DFT results

C₂₆H₃₄Br₄Ru₂ [P1̄, No. 2] by r²SCAN+rVV10 shifted to the HSE06 gap => direct optical absorption onset E_onset at 1 μm⁻¹ 3.48 eV, calculated absorption onset energy minus bandgap 0.09 eV, direct optical absorption onset E_onset at 10 μm⁻¹ 3.89 eV, linear absorption coefficient (direct transitions, 589 nm) 0.00 per μm, η_max of an ideal 0.5 μm thick solar cell (direct transitions only) 1.3 %